Computed values

With DFT (r2SCAN), we obtain for Al2HfMoO8 (space group Cm) (remark: doubtful) a hole effective mass m$_h$* harmonically averaged over directions of 8.545 m0. Calculations on InGaNAs (space group P3m1, No. 156) with DFT (PBE) yield a volume of 19.7 Å³ per atom. With DFT (PBEsol), we obtain for TaNbMoP3 (space group Amm2) a density of states within about 0.4 eV of the Fermi energy of 0.349 states/eV per atom. With MS2, we obtain for Co$_4$SbAs$_3$S$_4$ (space group R3, No. 146) (remark: doubtful: it includes the strain energy of another functional's geometry) a formation energy referenced to the P213 phases of CoSbS and CoAsS of 21.10 meV atom⁻¹. With DFT (PBEsol), we obtain for the (010) surface of CdHgZnTe3 (space group Imm2) (6.7 Å film) an electron affinity (EA) of 3.86 eV. Calculations on a substitutional Si impurity at the P site (SiP) (next to 1 Al and 3 Sc) in ScAlP$_2$ (space group P3m1, No. 156) (5.56% Si doping) with hybrid DFT (HSE06) yield a theoretical energy gap between occupied and unoccupied states of 0.965 eV, a cell spin magnetic moment of 1 μB and a largest single-site spin moment (m$_{max}$) of 0.208 μB. Calculations on W$_4$TaMo$_3$ (space group Pm, No. 6) with PET-OMat-S (machine-learned potential) yield a formation energy from the elements of 0.10 eV atom⁻¹. With optB86b-vdW, we obtain for HfZrV4H8 (space group I-4) a density of states within about 0.4 eV of the Fermi energy of 0.495 states/eV per atom and a formation energy referenced to the I41/a phases of HfV$_2$H$_4$ and ZrV$_2$H$_4$ of -0.316 meV atom⁻¹. Calculations on a (0001) film of lutetium oxide (~12 Å thick, outermost O replaced by Se) with DFT (LDA) yield a theoretical band gap of 0.88 eV. With DFT (PBEsol), we obtain for CoZn3O4 (space group Pm) a largest single-site spin moment (m$_{max}$) of 2.216 μB. With DFT (PBEsol), we obtain for the (100) GaAl$_2$ surface (space group C2/m, No. 12) (14.1 Å thick layer) a mean distance to the closest neighbouring atom of 2.830 Å, a film thickness (nucleus to nucleus) of 11.87 Å and a shortest interatomic distance d$_{min}$ of 2.827 Å. Calculations on a sheet of AlIn$_4$GaSe$_6$ with PBE+D3 (remark: doubtful: it includes the strain energy of another functional's geometry) yield an enthalpy of mixing from the two-dimensional end members AlGa$_5$Se$_6$ and AlIn$_5$Se$_6$ of the same structure type of -0.927 meV atom⁻¹.